crystal & symmetry & system & theory & E$_{f}$ [eV] \\
\hline
orthorhombic NiK$_{2}$S$_{2}$ & #71 & neutral S vacancy (V$_{S}$), S-rich & DFT-r2SCAN & 3.14 \\
WMoO6 & P21 & neutral O vacancy, O-rich & DFT-r2SCAN & 2.81 \\
tetragonal Cd$_{3}$HgTe$_{4}$ & #121 & neutral Te vacancy (V$_{Te}$), Te-rich & r2SCAN+rVV10 & 2.12 \\
cubic Ag$_{3}$GeO$_{4}$ & #218 & neutral O vacancy (V$_{O}$), O-rich & DFT-r2SCAN & 2.07 \\
CdBeTe2 & Pna21 & neutral Te vacancy, Te-rich & r2SCAN+rVV10 & 2.98 \\
MnTaN & P4/nmm & neutral N vacancy, N-rich & DFT-r2SCAN & 2.37 \\
orthorhombic Sn$_{2}$InCuPt$_{2}$Hf$_{3}$ & #44 & neutral Cu vacancy (V$_{Cu}$), Cu-rich & DFT-r2SCAN & 2.27 \\
monoclinic Sm$_{5}$Sr$_{16}$K$_{3}$SbAsS$_{22}$ & #8 & neutral S vacancy (V$_{S}$), S-rich & r2SCAN+rVV10 & 5.20 \\
orthorhombic AuY$_{4}$S$_{2}$ & #63 & neutral S vacancy (V$_{S}$), S-rich & DFT-r2SCAN & 4.91 \\
rhombohedral WTeO$_{6}$ & #148 & neutral O vacancy (V$_{O}$), O-rich & r2SCAN+U & 2.06 \\
Gd2Ge2O7 & Fd-3m & neutral O vacancy, O-rich & DFT-HSE06 & 5.30 \\
orthorhombic Ta$_{2}$KRbTe$_{2}$O$_{12}$ & #44 & neutral O vacancy (V$_{O}$), O-rich & DFT-r2SCAN & 2.45 \\